DFT results

With PBE0-D3(BJ)/SMD//B3LYP-D4 with 12 explicit outer waters, we obtain for the aqueous equilibrium [Cr(H2O)6]³⁺ + C3H4N2 ⇌ [Cr(C3H4N2)(H2O)5]³⁺ + H2O (ligand, in any protonation state: pyrazole) (remark: the same calculation in ωB97M-V/SMD missed its lab check; the method's mean absolute error on like measurements is 2.2 log units) a lg K for complex formation at 25 °C of 3.8.

Calculations on NO₃⁻ binding to [In(H₂O)₆]³⁺ in water (giving [In(NO₃)(H₂O)₅]²⁺ + H₂O) (ligand, in any protonation state: nitrate) with ωB97M-V/SMD//B3LYP-D4 with 12 explicit outer waters plus a DLPNO-CCSD(T) correction found without them (remark: the same calculation in ωB97M-V/SMD missed its lab check; the method's mean absolute error on like measurements is 2.3 log units) yield a lg K for complex formation at 25 °C of 0.4.

Calculations on the aqueous equilibrium [LaF5]²⁻ + F⁻ ⇌ [LaF6]³⁻ with PBE0-D3(BJ)/SMD//B3LYP-D4 with no outer waters (remark: the same calculation in ωB97M-V/SMD missed its lab check; the method's mean absolute error on like measurements is 8.8 log units) yield a lg K for complex formation at 25 °C of 4.0.

Calculations on C₇H₅N₂⁻ binding to [Ru(H₂O)₆]³⁺ in water (giving [Ru(C₇H₆N₂)(OH)(H₂O)₄]²⁺ + H₂O) (ligand, in any protonation state: benzimidazole) with ωB97M-V/SMD//B3LYP-D4 with 12 explicit outer waters (remark: this method missed its lab check; the method's mean absolute error on like measurements is 1.8 log units) yield a lg K for complex formation at 25 °C of 22.2 and a ΔG°_rxn(25 °C) of -126.5 kJ/mol.